DFT results

two-atom system of uncharged Li and K in free space, zero of energy at infinitely separated atoms, lowest electronic state obtained | scalar-relativistic Hartree-Fock (remark: not checked against measurements) | interaction energy (0.05 Å apart) 11636.5 eV | interaction energy (0.07 Å apart) 7424.8 eV | interaction energy (0.1 Å apart) 4424.6 eV | interaction energy (0.125 Å apart) 3128.7 eV | interaction energy (0.15 Å apart) 2331.4 eV | interaction energy (0.2 Å apart) 1437.0 eV
H-terminated Si(100)-(2×1) (one H per dimer atom), C atom (in C2H6Ga; bonded to 3 H and Ga; one of 2 alike) of the adsorbed product of the step Si-H* + GaMe3 → Si-GaMe2* + CH4, areal coverage of 0.85 per square nanometer | r²SCAN ΔSCF on r²SCAN+rVV10 geometries (remark: its lab check passed, but had no case like this; the product may have lower forms) | core-level C 1s binding energy (from the vacuum level of the adsorbate-free surface, calibrated to one measured line) 288.57 eV
AlF3 surface species on an Al3Ti(110) slab with aluminum termination | rev-vdW-DF2 (remark: this method missed its lab check) | adsorption energy (negative if bound) -2.15 eV | formation energy (against Al(s), HF(g) and H2(g)) -5.87 eV
the gas-phase reaction SiH2Cl2 → SiH2Cl + Cl | RPBE//PBE0-D3(BJ) (remark: not checked against measurements) | reaction enthalpy at 298 K 422.7 kJ/mol
clean Ru(0001), reaction [C6H15O3Si]* + RuCp2 → C5H5* + [C6H15O3Si]Ru(C5H5)* (RuCp2 = bis(cyclopentadienyl)ruthenium) at a full inhibitor layer of trimethoxy(propyl)silane (bound by Si(nPr)(OMe)3 → SiC6H15O3* + ½ H2; 1.9 per nm²), cell footprint 1.57 nm² | rev-vdW-DF2//r²SCAN+rVV10 (remark: not checked against measurements; a structure isn't fully relaxed; from a constrained structure, not a true saddle) | transition-state energy (relative to the separated reactants) 4.01 eV | activation barrier (from the adsorbed state) 4.63 eV
Ge(111) capped by a monolayer of Cl, one on each topmost Ge, etch step (*Ge)2GeCl2 → the surface without it + GeCl2(g) (GeCl2 leaving; once the site has reacted with 1 HCl), simulation cell with a 1.25 nm² cross-section parallel to the surface | rev-vdW-DF2//r²SCAN+rVV10 (remark: not checked against measurements; includes the strain of a crowded layer) | reaction energy (to the adsorbed products, before desorption) 0.07 eV
reaction Rh(chd)* → Rh* + chd* on Rh(211), chd: 1,3-cyclohexadiene | harmonic transition-state theory on optB88-vdW//rev-vdW-DF2 (remark: the same calculation in rev-vdW-DF2 missed its lab check on barriers) | log10 of the forward rate constant in s⁻¹ (200 °C) 4.1 | log10 of the forward rate constant in s⁻¹ (300 °C) 5.5 | log10 of the forward rate constant in s⁻¹ (400 °C) 6.6 | log10 of the backward rate constant in s⁻¹ (300 °C, per site at unit coverages) 5.2
the gas-phase dissociative electron attachment e⁻ + Zn(OSiMe3)2 → Zn(OSiMe3) + OSiMe3⁻ | PBE0-D3(BJ)//ωB97X-D3(BJ) (remark: not checked against measurements) | thermochemical threshold energy at 0 K 1.52 eV
bixbyite diindium trioxide (Ia-3), C_{O}–H_{i} complex, charge -1, C1 symmetry, local vibrational mode: the highest of 4, mainly a stretch of C-H | r2SCAN | anharmonic fundamental wavenumber (along this mode alone) 2918 cm-1 | anharmonic first-overtone wavenumber 5711 cm-1 | anharmonic fundamental wavenumber (with D in place of H) 2164 cm-1 | anharmonic H/D wavenumber ratio 1.348 | anharmonic change of the wavenumber (from the harmonic one) -4.1 %
silicon-rich hydrogenated amorphous silicon nitride (SiN:H) with 13% H (modelled as Si52N56H16), reaction Si-Si + H2O → Si-OH + H-Si of one molecule with one Si-Si bond, at one 2.37 Å bond picked for a low product, with the attacked Si bonded to 3 N and 1 Si, and the leaving Si to 3 N and 1 Si at angles of 98°, 98° and 117° to the bond | PBE0-D3(BJ) on r²SCAN+rVV10 geometries (remark: the same calculation in r2SCAN+rVV10 missed its lab check on reaction energies; the glass is a bond-switching model) | reaction energy (from the free gas and the empty glass, negative if favourable) -2.86 eV
gas-phase reaction In(OEt)3 + NH3 → In(NH2)(OEt)2 + EtOH | CCSD(T)//PBE0-D3(BJ) (remark: not checked against measurements) | reaction enthalpy at 298 K 17.0 kJ/mol
two-atom system of uncharged Nb and Ba in free space, lowest-lying state found, unrestricted orbitals | scalar-relativistic r²SCAN | expectation value of S² (0.35 Å apart) 0.75 | expectation value of S² (0.4 Å apart) 0.75 | expectation value of S² (0.45 Å apart) 3.76 | expectation value of S² (0.5 Å apart) 3.76 | expectation value of S² (0.6 Å apart) 1.17 | expectation value of S² (0.7 Å apart) 3.79
CF2Br⁺ + Cl + 2e⁻ channel in electron ionization of gaseous CF2ClBr | r²SCAN-D4//ωB97X-D3(BJ) | thermochemical threshold energy at 0 K 11.72 eV
BH3 on F-precovered Ir(111) (13.6 F/nm²), 1.03 nm² of surface per periodic cell | RPBE//rev-vdW-DF2 (remark: the same calculation in rev-vdW-DF2 missed its lab check on clean surfaces; it binds differently on the clean surface) | change in adsorption energy from the clean surface (positive if weaker) 2.27 eV
fcc Cu(111) / D023 Al3Zr(114) junction, stack given from the bottom upwards, 22:2 matched surface cells, coherency strain up to 2.1%, azimuthal misorientation 7° between successive crystals' close-packed rows | PBEsol (remark: the same calculation in r2SCAN missed its lab check; an idealized interface) | work of adhesion (between the lower Cu and the upper Al3Zr) 2.88 J/m²
the gas-phase dissociative electron attachment e⁻ + SiEt2Cl2 → SiEt2Cl⁻ + Cl | ωB97M-V//ωB97X-D3(BJ) (remark: not checked against measurements) | thermochemical threshold energy at 0 K 3.36 eV